Computed values

Compound, Symmetry, Case, Theory, Calculated bandgap [eV]
ordered PbZr₀.₅Ti₀.₅O₃, R3m, "under biaxial strain of +1% in the (0001) plane, other dimensions fixed", HSE03, 3.91